crystal, symmetry, case, functional, remark, result
Ca1 Ge2 O6 Zn1, "R-3, rhombohedral", -, DFT-r2SCAN, -, average electron effective mass 0.38 m0
In1 Pt2, "P63/mmc, hexagonal", -, OFR2, -, theoretical band-gap energy 0.00 eV
Bi2 Ca1 O6 Ti1, "R3, rhombohedral", -, LAK, doubtful, average electron effective mass 1.82 m0
Pt2 Ta1, "Fd-3m, cubic", -, HSEsol, -, theoretical band-gap energy 0.00 eV
Ba1 Br1 Lu1 Te2, "P4/mmm, tetragonal", -, DFT-PBEsol, -, Debye temperature from elastic constants 186.0 K
Fe1 Ir2 Zn1, "P4/mmm, tetragonal", -, MACE-MPA-0 (machine-learned potential), not the ground state, V/N 13.9 Å³/atom
HfV2C2, Imm2, -, DFT-r2SCAN, -, density of states N(E) averaged over approximately EF ± 0.4 eV 0.553 states/eV per atom; energy per atom referenced to the Immm atomic arrangement 186.4 meV atom⁻¹
Mo1 S4 Sn1, -, "isolated sheet, +3.2% in-plane biaxial strain", PET-MAD-S 1.6 (machine-learned potential), -, elastic strain energy 21.14 meV atom⁻¹; average in-plane stress (tensile positive) 2.711 N/m
Bi2 O2 Te1, "I4/mmm, tetragonal", -, SevenNet-0 (machine-learned potential), -, stiffness matrix element C44 28.57 GPa; Poisson's ratio (Voigt–Reuss–Hill average) 0.296; polycrystalline longitudinal sound velocity 3.376 km/s; aggregate shear-wave velocity VS 1.818 km/s; Debye temperature from elastic constants 219.8 K
Au1 Er1 Zn4, "F-43m, cubic", -, PET-OMat-S (machine-learned potential), -, stiffness matrix element C11 34.80 GPa; stiffness matrix element C12 96.87 GPa; stiffness matrix element C44 -7.29 GPa
Zr2Ir3CuSi4, P-4m2, +1% biaxial strain in the (001) plane, DFT-PBEsol, -, V/N 15.4 Å³/atom
Zr5Ni4Al, P4/m, -, MACE-MPA-0 (machine-learned potential), -, bulk modulus B 118 GPa